DFT results

Formula, Space group, Case, Method, Result
Co3Al5O12, R3, -, r2SCAN, formation energy -2.5 eV per atom
NbCoSi, Pnma, "(101) surface, no spin", r2SCAN, surface energy 2.8 J/m²